Simulation summary

With r2SCAN+rVV10, we obtain for the reaction O-H* + Ru(EtCp)2 → O-Ru(EtCp)* + EtCpH (Ru(EtCp)2 = bis(ethylcyclopentadienyl)ruthenium) at a full inhibitor layer of (dimethylamino)trimethylsilane (bound by SiMe3(NMe2) + H* → SiC3H9* + C2H7N; 3.4 per nm²), less one molecule per cell, on amorphous TiO2 with 4.1 OH per nm² (1.46 nm² cell) (remark: one patch of a glass that a learned potential made) a Bader partial charge on the reacting O atom in the transition-state structure of -1.12 e, a Bader partial charge on the reacting H atom in the transition-state structure of 0.43 e, a Bader partial charge on the reacting Ru atom in the transition-state structure of 0.79 e and a Bader partial charge on the reacting C atom in the transition-state structure of -0.18 e.
With r2SCAN+rVV10, we obtain for the reaction O-[C4H12NSi]* + HfCl4 → O-HfCl3* + [C4H12NSi]Cl at a full inhibitor layer of bis(dimethylamino)dimethylsilane (bound by SiMe2(NMe2)2 + H* → SiC4H12N* + C2H7N; 0.7 per nm²) on methyl-functionalized amorphous SiO2 (model of SiOCH) with 2.8 Si-CH3/nm² and 1.4 OH/nm² (surface cell area 1.45 nm²) (remark: one patch of a glass that a learned potential made; the slab may have a lower form) a Bader partial charge on the reacting O atom in the transition-state structure of -1.57 e, a Bader partial charge on the reacting Si atom in the transition-state structure of 2.91 e, a Bader partial charge on the reacting Hf atom in the transition-state structure of 2.49 e and a Bader partial charge on the reacting Cl atom in the transition-state structure of -0.67 e.
Calculations on the reaction [C2H3O2]* + Hf(MeCp)2Me(OMe) → Me* + [C2H3O2]Hf(MeCp)2(OMe)* (Hf(MeCp)2Me(OMe) = methoxo(methyl)bis(methylcyclopentadienyl)hafnium) at a full inhibitor layer of acetic acid (bound by AcOH + OH* → C2H3O2* + H2O; 6.7 per nm²), less one molecule per cell, on OH-terminated amorphous HfO2 (6.7 OH nm⁻²) (surface cell area 1.19 nm²) with r2SCAN+rVV10 (remark: one patch of a glass that a learned potential made) yield a Bader partial charge on the reacting O atom in the transition-state structure of -1.29 e and a Bader partial charge on the reacting C atom in the transition-state structure of -0.55 e.
With r2SCAN+rVV10, we obtain for the reaction O-H* + MoO2Cl2 → O-MoO2Cl* + HCl at a full inhibitor layer of chlorotrimethylsilane (bound by SiMe3Cl + H* → SiC3H9* + HCl; 2.7 per nm²), less one molecule per cell, on amorphous Al2O3 with 7.2 OH per nm² (1.11 nm² cell) (remark: one patch of a glass that a learned potential made; the slab has a lower form) a Bader partial charge on the reacting O atom in the transition-state structure of -1.33 e, a Bader partial charge on the reacting H atom in the transition-state structure of 0.49 e, a Bader partial charge on the reacting Mo atom in the transition-state structure of 2.56 e and a Bader partial charge on the reacting Cl atom in the transition-state structure of -0.53 e.